Within PBE, Zn4SSe2Te (space group Aem2) is found to have an energy of formation of -0.64 eV per atom.